Simulation summary

crystal & space group & theory & result \\
\hline
C10H12S4 & P-1 & r²SCAN + spin-orbit coupling & valence-band spin-splitting energy 0.00 meV; valence-band linear Rashba/Dresselhaus spin-splitting coefficient 0.00 eV Å; spin splitting ΔCB 0.00 meV; spin-splitting strength α in the conduction band 0.00 eV Å \\
monoclinic GaI3 & #14 & r²SCAN + spin-orbit coupling & valence-band spin-splitting energy 0.00 meV; valence-band linear Rashba/Dresselhaus spin-splitting coefficient 0.00 eV Å; spin splitting ΔCB 0.00 meV; spin-splitting strength α in the conduction band 0.00 eV Å \\
triclinic TlNbH2Cl8 & #2 & r²SCAN + spin-orbit coupling & valence-band spin-splitting energy 0.00 meV; valence-band linear Rashba/Dresselhaus spin-splitting coefficient 0.00 eV Å; spin splitting ΔCB 0.00 meV; spin-splitting strength α in the conduction band 0.00 eV Å \\
trigonal RbSrInCl6 & #163 & r²SCAN + spin-orbit coupling & valence-band spin-splitting energy 0.00 meV; valence-band linear Rashba/Dresselhaus spin-splitting coefficient 0.00 eV Å; spin splitting ΔCB 0.00 meV; spin-splitting strength α in the conduction band 0.00 eV Å \\
monoclinic C14H9ClN4O2 & #4 & r²SCAN + spin-orbit coupling & valence-band spin-splitting energy 0.00 meV; spin splitting ΔCB 0.00 meV \\
monoclinic AgCd2GaSe4 & #8 & r²SCAN + spin-orbit coupling & valence-band spin-splitting energy 7 meV; valence-band linear Rashba/Dresselhaus spin-splitting coefficient 0.90 eV Å; spin splitting ΔCB 7 meV; spin-splitting strength α in the conduction band 0.88 eV Å \\
monoclinic SrAgBrCl2 & #11 & r²SCAN + spin-orbit coupling & valence-band spin-splitting energy 0.00 meV; valence-band linear Rashba/Dresselhaus spin-splitting coefficient 0.00 eV Å; spin splitting ΔCB 0.00 meV; spin-splitting strength α in the conduction band 0.00 eV Å \\
monoclinic MgSn2F6 & #14 & r²SCAN + spin-orbit coupling & valence-band spin-splitting energy 0.00 meV; valence-band linear Rashba/Dresselhaus spin-splitting coefficient 0.00 eV Å; spin splitting ΔCB 0.00 meV; spin-splitting strength α in the conduction band 0.00 eV Å \\
tetragonal K2CuBr5 & #107 & r²SCAN + spin-orbit coupling & valence-band spin-splitting energy 65 meV; spin splitting ΔCB 0.00 meV \\
orthorhombic Bi3AlO6 & #36 & r²SCAN + spin-orbit coupling & valence-band spin-splitting energy 1 meV; spin splitting ΔCB 490 meV \\
monoclinic Na2H2P2O7·6H2O & #15 & r²SCAN + spin-orbit coupling & valence-band spin-splitting energy 0.00 meV; valence-band linear Rashba/Dresselhaus spin-splitting coefficient 0.00 eV Å; spin splitting ΔCB 0.00 meV; spin-splitting strength α in the conduction band 0.00 eV Å \\
monoclinic CsRbNa2Cl4 & #10 & r²SCAN + spin-orbit coupling & valence-band spin-splitting energy 0.00 meV; valence-band linear Rashba/Dresselhaus spin-splitting coefficient 0.00 eV Å; spin splitting ΔCB 0.00 meV; spin-splitting strength α in the conduction band 0.00 eV Å \\
NaInBr4 & P212121 & r²SCAN + spin-orbit coupling & valence-band spin-splitting energy 29 meV; valence-band linear Rashba/Dresselhaus spin-splitting coefficient 0.05 eV Å; spin splitting ΔCB 0.00 meV \\
monoclinic C6H4Br2S3 & #14 & r²SCAN + spin-orbit coupling & valence-band spin-splitting energy 0.00 meV; valence-band linear Rashba/Dresselhaus spin-splitting coefficient 0.00 eV Å; spin splitting ΔCB 0.00 meV; spin-splitting strength α in the conduction band 0.00 eV Å \\
C4S6 & P21/c & r²SCAN + spin-orbit coupling & valence-band spin-splitting energy 0.00 meV; valence-band linear Rashba/Dresselhaus spin-splitting coefficient 0.00 eV Å; spin splitting ΔCB 0.00 meV; spin-splitting strength α in the conduction band 0.00 eV Å \\
Fr2BeTe2 & Ibam & r²SCAN + spin-orbit coupling & valence-band spin-splitting energy 0.00 meV; valence-band linear Rashba/Dresselhaus spin-splitting coefficient 0.00 eV Å; spin splitting ΔCB 0.00 meV; spin-splitting strength α in the conduction band 0.00 eV Å \\
Cs2AcIO6 & R-3m & r²SCAN + spin-orbit coupling & valence-band spin-splitting energy 0.00 meV; valence-band linear Rashba/Dresselhaus spin-splitting coefficient 0.00 eV Å; spin splitting ΔCB 0.00 meV; spin-splitting strength α in the conduction band 0.00 eV Å \\
monoclinic C14H15BrN2O2 & #5 & r²SCAN + spin-orbit coupling & valence-band spin-splitting energy 0.00 meV; spin splitting ΔCB 0.00 meV \\
orthorhombic CuSnIrS4 & #74 & r²SCAN + spin-orbit coupling & valence-band spin-splitting energy 0.00 meV; valence-band linear Rashba/Dresselhaus spin-splitting coefficient 0.00 eV Å; spin splitting ΔCB 0.00 meV; spin-splitting strength α in the conduction band 0.00 eV Å \\
orthorhombic Cs2NbO4H & #36 & r²SCAN + spin-orbit coupling & valence-band spin-splitting energy 18 meV; spin splitting ΔCB 0.00 meV \\
Ca2OBrF & C2/m & r²SCAN + spin-orbit coupling & valence-band spin-splitting energy 0.00 meV; valence-band linear Rashba/Dresselhaus spin-splitting coefficient 0.00 eV Å; spin splitting ΔCB 0.00 meV; spin-splitting strength α in the conduction band 0.00 eV Å \\
triclinic C9H14Br2O2 & #2 & r²SCAN + spin-orbit coupling & valence-band spin-splitting energy 0.00 meV; valence-band linear Rashba/Dresselhaus spin-splitting coefficient 0.00 eV Å; spin splitting ΔCB 0.00 meV; spin-splitting strength α in the conduction band 0.00 eV Å \\
monoclinic C10H10Cl4OTi2 & #14 & r²SCAN + spin-orbit coupling & valence-band spin-splitting energy 0.00 meV; valence-band linear Rashba/Dresselhaus spin-splitting coefficient 0.00 eV Å; spin splitting ΔCB 0.00 meV; spin-splitting strength α in the conduction band 0.00 eV Å \\
rhombohedral CdS & #160 & r²SCAN + spin-orbit coupling & valence-band spin-splitting energy 0.00 meV; spin splitting ΔCB 0.00 meV \\